r²SCAN predicts that SrLa2CuO5 [P4/mbm] (remark: the magnetic order is undecided) has a maximum atomic magnetic moment μ_max of 0.61 Bohr magnetons, a magnetisation μ_0M of 0.00 T and a lowest energy among non-FM spin configurations, referenced to FM of 0.0 meV per magnetic atom.